Calculated properties

monoclinic HfNb3C2N2(010) surface (Cm), 6.1 Å film / optB88-vdW / calculated electronic band gap: 0.0 eV
Ti4SnBiN2 (P-6m2), (11-20) surface, 8.0 Å film / HSE06 / calculated electronic band gap: 0.0 eV
tetragonal Co2NiCu(100) surface (I-4m2), 3.5 Å film / HSE06 / calculated electronic band gap: 0.0 eV
orthorhombic SrS3 (Aea2) / LDA / calculated electronic band gap: 0.9 eV
rhombohedral Pd3Se2(0001) surface (R32), 13.0 Å film / HSE06 / calculated electronic band gap: 0.0 eV
tetragonal SrPd2InSi (P4/nmm) / OFR2 / calculated electronic band gap: 0.0 eV
trigonal LaAuAs(11-20) surface (P3m1), 6.6 Å film / MS-PBEl / calculated electronic band gap: 0.0 eV
cubic PdNiZnIn(110) surface (F-43m), 10.9 Å film / HSE06 / calculated electronic band gap: 0.0 eV
Pd7Au3 (C2/m) / optB88-vdW / calculated electronic band gap: 0.0 eV
rhombohedral Cr2GaC(11-20) surface (R3m), 5.6 Å film / PBEsol / calculated electronic band gap: 0.0 eV [experiment: bulk Cr2GaC (Cr2AlC type, P63/mmc): band gap = 0 eV (a metal, no gap)]
ZrHf2Se3S3 (Cm) / HSE06+D3(BJ) / calculated electronic band gap: 1.4 eV
tetragonal Nb2Ni(100) surface (I4/mcm), 12.3 Å film / LDA / calculated electronic band gap: 0.0 eV